- reaction AlCl3* → AlCl2* + Cl* on Al-terminated θ-CuAl2(001) precovered with 2.2 acac per nm², 1.83 nm² cell, acac: acetylacetonate: RPBE//rev-vdW-DF2 (remark: the surface itself rearranges; the layer rearranges into a lower form than its reference; the saddle has no imaginary mode on a rigid slab; counts from the reactant's rearranged layer; the top may be too high, as its layer is in a higher form than the reactant's) reaction barrier measured from the adsorbed reactant 0.54 eV
- surface reaction CH3CH2OH* → CH3CH2O* + H* over Rh(111) in the presence of 1.9 adsorbed acac groups per nm², 1.57 nm² cell, acac: acetylacetonate: rev-vdW-DF2 (remark: this method missed its lab check on clean surfaces' barriers; the barrier may be too high, as the path starts above the reactants' lowest state) reaction barrier measured from the adsorbed reactant 1.00 eV, activation barrier for the back reaction starting from separately adsorbed products 0.85 eV
- dissociation of adsorbed CH3OH into adsorbed CH2OH and H on CO-precovered Ir(111) (7.8 CO per nm²), simulation cell of 1.03 nm² in the surface plane: r2SCAN+rVV10//rev-vdW-DF2 (remark: the same calculation in rev-vdW-DF2 missed its lab check on clean surfaces' barriers; the layer rearranges into a higher form than its reference, and a lower one may exist) reaction barrier measured from the adsorbed reactant 0.99 eV, activation barrier for the back reaction starting from separately adsorbed products 1.08 eV, ETS relative to the gas-phase reactant 0.34 eV, transition-state destabilisation relative to the clean surface, both energies referenced to the gas (positive = less stable) 0.49 eV
- dissociation of adsorbed CH3CH2I into CH2CH2I* and H* on Ru(0001) carrying 0.6 p-cymene per nm², 1.59 nm² cell, cymene: p-cymene: RPBE//rev-vdW-DF2 (remark: the saddle is mainly another motion than the bond's breaking; a reactant or product has no intact minimum; further bonds break past the saddle) reaction barrier measured from the adsorbed reactant 0.20 eV
- CHCHCH* dissociation to C2H2* + CH* on NiAl(100)-Al: optB88-vdW//rev-vdW-DF2 (remark: the same calculation in rev-vdW-DF2 missed its lab check; a much lower path may exist) reaction barrier measured from the adsorbed reactant 2.02 eV
- the reaction SiH2Cl2* → SiH2Cl* + Cl* on Si-terminated NbSi2(10-12) precovered with 7.8 CH3O per nm², 1.53 nm² cell: optB88-vdW//rev-vdW-DF2 (remark: the same calculation in rev-vdW-DF2 missed its lab check on clean surfaces' barriers; the surface itself rearranges; an adsorbed state may be short-lived; it may split as it lands; the layer rearranges into a higher form than its reference, and a lower one may exist; only an estimate, as no saddle converged; further bonds break past the saddle) reaction barrier measured from the adsorbed reactant 1.74 eV
- reaction H2* → 2 H* on Ni-terminated δ-Ni2Si(100) (axes b < a < c) precovered with 13.4 Si per nm², simulation cell of 1.05 nm² in the surface plane: optB88-vdW//rev-vdW-DF2 (remark: the same calculation in rev-vdW-DF2 missed its lab check on clean surfaces' barriers) reaction barrier measured from the adsorbed reactant 0.86 eV, ETS relative to the gas-phase reactant 0.76 eV
- reaction AlH(Cp)* → Al(Cp)* + H* on Al/Cu-terminated η2-CuAl(001) (axes b < c < a): RPBE//rev-vdW-DF2 reaction barrier measured from the adsorbed reactant 0.21 eV
- dissociation of adsorbed MoO2Br2 into adsorbed MoO2Br and Br on CO-precovered Mo(321) (7.2 CO per nm²), simulation cell of 1.11 nm² in the surface plane: optB88-vdW//rev-vdW-DF2 (remark: the same calculation in rev-vdW-DF2 missed its lab check on clean surfaces' barriers; the layer rearranges into a higher form than its reference, and a lower one may exist; it may split as it lands; the saddle has no imaginary mode on a rigid slab) reaction barrier measured from the adsorbed reactant 0.57 eV
- the reaction HfH(cyclo[CCHCHCHCH])(NH)* → HfH(NH)* + cyclo[CCHCHCHCH]* on Hf/N-terminated HfN(100): r2SCAN+rVV10//rev-vdW-DF2 (remark: the same calculation in rev-vdW-DF2 missed its lab check; a much lower path may exist) reaction barrier measured from the adsorbed reactant 2.19 eV
- reaction Al(Cp)* → Al* + (Cp)* on Al-terminated D023-ZrAl3(110): RPBE//rev-vdW-DF2 reaction barrier measured from the adsorbed reactant 0.75 eV, ETS relative to the gas-phase reactant -0.43 eV
- the reaction CoCp(CO)2* → Co(CO)2* + (Cp)* on Co/Si-terminated CoSi(100) precovered with 5.1 I per nm², 1.56 nm² cell: RPBE//rev-vdW-DF2 (remark: DFT didn't follow the whole path; the reactant is unbound in this method, so this means little) reaction barrier measured from the adsorbed reactant 1.52 eV
- reaction Co(tmeda)Cl2* → Co(CH3N(CH2)CH2CH2N(CH3)CH3)Cl2* + H* on Si-terminated CoSi2(111) precovered with 2.7 N(CH3)2 per nm², 1.49 nm² cell, tmeda: tetramethylethylenediamine: rev-vdW-DF2 (remark: this method missed its lab check on clean surfaces' barriers; a bond is so stretched that an adsorbate may be little more than its pieces; includes a transfer of charge that depends on the cell, and is probably overstated; further bonds break past the saddle) reaction barrier measured from the adsorbed reactant 1.94 eV
- *HCHO → *HCO + *H on the Al/Ru-terminated RuAl(110) facet: optB88-vdW//rev-vdW-DF2 (remark: the same calculation in rev-vdW-DF2 missed its lab check) reaction barrier measured from the adsorbed reactant 0.05 eV, ETS relative to the gas-phase reactant -1.59 eV
- dissociation of Ta(CH3O)(NH2)* into Ta(CH3O)(NH)* and H* on N-terminated ε-TaN(10-11): rev-vdW-DF2 (remark: this method missed its lab check; the barrier may be too low, as DFT didn't follow the whole path) reaction barrier measured from the adsorbed reactant 0.86 eV
- decomposition SiI2CH3* → CH3* + SiI2* on Si/Ti-terminated C54-structured TiSi2(131) (axes a < b < c): r2SCAN+rVV10//rev-vdW-DF2 (remark: the same calculation in rev-vdW-DF2 missed its lab check; only an estimate, as no saddle converged) reaction barrier measured from the adsorbed reactant 1.52 eV
- reaction NiCp(NO)* → Ni(cyclo[CCHCHCHCH])(NO)* + H* on Ni/Si-terminated NiSi(010) (axes b < a < c): RPBE//rev-vdW-DF2 reaction barrier measured from the adsorbed reactant 1.60 eV, ETS relative to the gas-phase reactant 0.28 eV
- the reaction AlCl2I* → AlClI* + Cl* on Al-terminated Ni2Al3(10-11): RPBE//rev-vdW-DF2 reaction barrier measured from the adsorbed reactant 0.36 eV, ETS relative to the gas-phase reactant -1.53 eV
- dissociation of adsorbed Si3H8 to adsorbed SiH3SiH2 and SiH3 on Si-terminated HfSi(210) (lattice constants b < c < a): RPBE//rev-vdW-DF2 (remark: an adsorbate has partly split) reaction barrier measured from the adsorbed reactant 0.11 eV
- the reaction Ni(CH2CHCH2)2* → Ni(CH2CHCH2)* + CH2CHCH2* on Si-terminated NiSi2(111) precovered with 5.2 I per nm², 1.15 nm² cell: optB88-vdW//rev-vdW-DF2 (remark: the same calculation in rev-vdW-DF2 missed its lab check on clean surfaces' barriers) reaction barrier measured from the adsorbed reactant 0.16 eV, ETS relative to the gas-phase reactant -1.66 eV, transition-state destabilisation relative to the clean surface, both energies referenced to the gas (positive = less stable) 1.17 eV
- the reaction SiH3CH3* → SiH2CH3* + H* on Si-terminated tetragonal MoSi2(112) precovered with 4.0 PF3 per nm², 1.24 nm² cell: RPBE//rev-vdW-DF2 (remark: the surface itself rearranges; the layer rearranges into a lower form than its reference; the layer has a lower arrangement that the search missed; counts from the reactant's rearranged layer; the top may be too high, as its layer is in a higher form than the reactant's; the search may have missed a lower arrangement of the layer; only an estimate, as no saddle converged; the reactant is unbound in this method, so this means little) reaction barrier measured from the adsorbed reactant 1.15 eV